First-principles data

Formula, Symmetry, Case, Theory, Lowest optical phonon frequency at Γ (imaginary shown as negative) [cm-1]
AlGaNP, "R3m, #160", external pressure of 2.5 GPa, DFT (PBE), 116.5